According to LDA, TiIr3 [P63/mmc] has an electronic density of states near the Fermi level (within about 0.2 eV) of 0.864 states/eV per atom.

At the r²SCAN level, cubic Mo₆RhCu [Pm3̄] shows an electronic density of states near the Fermi level (within about 0.2 eV) of 1.061 states/eV per atom.

According to r2SCAN+rVV10, BaMgAl3 [I-4m2] (on the lattice of BaMgGa3) has an electronic density of states near the Fermi level (within about 0.2 eV) of 0.343 states/eV per atom.

At the AM05 level, B20 NiSi [P2₁3] (-3% biaxial strain in (001), no Poisson relaxation) shows an electronic density of states near the Fermi level (within about 0.2 eV) of 0.295 states/eV per atom, an E_strained − E_unstrained of 29.39 meV atom⁻¹ and an average in-plane stress (σ_xx + σ_yy)/2 (tensile > 0) of -14.99 GPa.

According to r²SCAN, orthorhombic HfNbTi₂C₄ [Cmmm] has an electronic density of states near the Fermi level (within about 0.2 eV) of 0.227 states/eV per atom.

According to r²SCAN, trigonal VWSi₂C₄ [P3m1] (lattice parameters set to NbWSi₂C₄ values) has an electronic density of states near the Fermi level (within about 0.2 eV) of 0.315 states/eV per atom.

At the r²SCAN level, Ti2Ru2NiCuAl2 [P-4m2] shows an electronic density of states near the Fermi level (within about 0.2 eV) of 0.676 states/eV per atom.

At the WC level, cubic PdSi₂ [Fm3̄m] shows an electronic density of states near the Fermi level (within about 0.2 eV) of 0.318 states/eV per atom and a Fermi velocity averaged over the Fermi surface of 7.774 10⁵ m/s.